Computed values

Crystal  Symmetry  System  Theory  Remark  Isotropic part of the ¹⁷O hyperfine tensor [MHz]  Axial component of the ¹⁷O hyperfine tensor, (A∥ − A_iso)/2 [MHz]
monoclinic HfO2  P21/c  vanadium (V, which isn't a vacancy) on Hf's site, charge -1, spin 1, about C1 symmetry, nucleus: O with 1 V at 2.02 Å and 2 Hf at 2.02 to 2.10 Å, 2.02 Å from the atom with the most spin  r2SCAN on HSE06 geometries  in a test radical the isotropic part was over 25% off the all-electron value  -0.16  -1.18